First-principles data

When a surface In atom (bonded to 3 P, and to C of the adsorbate; level with the adsorbate-free surface's top heavy atom) beside the adsorbed product of the step InMe3 → InMe2* + Me* on bare, unpassivated (110) InP (coverage 0.68 per nm²) is calculated with r2SCAN ΔSCF on r2SCAN+rVV10 geometries (remark: its lab check passed, but had no case like this; its calibration, in a metal, may not carry over; the product may have lower forms), the core-level In 3d5/2 binding energy (from the vacuum level of the adsorbate-free surface, calibrated to one measured line) is 448.82 eV.
When a surface In atom (bonded to 5 O; 1.5 Å below the adsorbate-free surface's top heavy atom) beside the adsorbed product of the step O-H* + InMe3 → O-InMe2* + CH4 on hydroxylated cubic bixbyite In₂O₃(111) (3.4 bridging OH/nm²) (coverage 0.56 per nm²) is calculated with PBEsol ΔSCF on r2SCAN+rVV10 geometries (remark: its lab check passed, but had no case like this; its calibration, in a metal, may not carry over; the product may have lower forms), the core-level In 3d5/2 binding energy (from the vacuum level of the adsorbate-free surface, calibrated to one measured line) is 448.66 eV.